Calculated properties

monoclinic AsS2 [P21]; rev-vdW-DF2; d_min(As–any atom) 2.265 angstrom